Computed values

amorphous SiO2 with 4.1 OH per nm², HfCl4 adsorbed on a full inhibitor layer of HCOOH (bound by HCOOH + OH* → CHO2* + H2O; 4.1 per nm²), less one molecule per cell,, 1.45 nm² cell
functional: rev-vdW-DF2//r2SCAN+rVV10
remark: not checked against measurements; one patch of a glass that a learned potential made; the slab has a lower form
non-dissociative adsorption energy (negative if bound): -0.89 eV